With r²SCAN, we obtain for an In atom (bonded to 5 O at 2.12 to 2.17 Å) in amorphous InGaZnO4 quenched at 270 K/ps (defect-free, quenched sample 2) (remark: such values missed their lab check, which had only other elements; a learned potential made the glass) a quadrupole coupling C_Q of ¹¹⁵In of 221 MHz and a field-gradient asymmetry η of 0.67.